DFT results

bare W(110), reaction Mo(NMe2)4 → Mo(NMe2)3* + NMe2* (Mo(NMe2)4 = tetrakis(dimethylamido)molybdenum) at a full inhibitor layer of acetylacetone (enol) (bound by Hacac → C5H7O2* + ½ H2; 2.7 per nm²), less one molecule per cell,, 1.48 nm² cell | optB88-vdW//r2SCAN+rVV10 (remark: not checked against measurements) | energy of the adsorbed products relative to the separated reactants 0.04 eV
amorphous hydrogenated silicon carbide (a-SiC:H) containing 42 at.% hydrogen (Si40C44H60 model), one N2 molecule, site of lowest insertion energy in one supercell, nearest atom of the unperturbed glass 2.08 Å from its center, tightest contact N–H 2.01 Å, thermal motion neglected | r2SCAN+rVV10 (remark: the glass is a bond-switching model) | net charge of the molecule from Bader analysis -0.07 e | intramolecular bond distance 1.115 Å | largest atomic displacement u_max (glass atoms only) 0.18 Å | glass-network distortion energy ΔE_dist 0.11 eV
gaseous PdCp(OH), name: (cyclopentadienyl)(hydroxo)palladium | PBE0-D3(BJ)//ωB97X-D3(BJ) (remark: not checked against measurements; a ground state's spin is unsure) | vertical ionization potential 7.63 eV | adiabatic ionization potential 7.32 eV | EA_vert 1.19 eV | adiabatic electron affinity (AEA) 1.76 eV
TiN (titanium nitride) [Fm-3m], freestanding 2.96-nm-thick (100)-oriented thin film, 14 atomic layers thick, [001] transport direction, T = 300 K | RPBE on rescaled r2SCAN geometries (remark: not checked against measurements) | ballistic-limit G/W 41.4 G₀/nm | Sharvin conductance per unit area 1.07 ×10¹⁵ S/m² | per-area ballistic conductance ratio (G/A)/(G/A)_bulk 0.976 | CRTA conductivity divided by the bulk value at identical τ 0.926
wurtzite AlN with 8.33% Y on the cation sublattice, the Y atoms occupying only every other basal plane, variable-cell relaxation to zero stress, Al44Y4N48 supercell | r2SCAN+rVV10 (remark: this method missed its lab check) | k_t^2 7.8 %
AlSb [F-43m], Si on Al's site | DD-RSH-CAM (remark: this method missed its lab check) | highest stable charge state 1 e | lowest stable charge state -1 e
amorphous Si3N4 with 4.3 NH2 and 4.3 NH per nm², Mo(CO)6 adsorbed on a full inhibitor layer of hexafluoroacetylacetone (enol) (bound by Hhfac + NH2* → C5HO2F6* + NH3; 1.7 per nm²), less one molecule per cell,, 1.16 nm² cell | optB88-vdW//r2SCAN+rVV10 (remark: not checked against measurements; one patch of a glass that a learned potential made; the slab has a lower form) | adsorption energy of the intact molecule, negative when bound -0.89 eV
V_O near the a-SiO2/a-InGaZnO4 interface, 2.2 Å from interface 1 on the amorphous InGaZnO4 side | HISS (remark: one site in one model; one charge is only metastable; the glass itself may hold the carrier; a lower structure may be missing; the same calculation in HSE06 missed its lab check) | defect level (+2/+1) above E_V of a-InGaZnO4 3.95 eV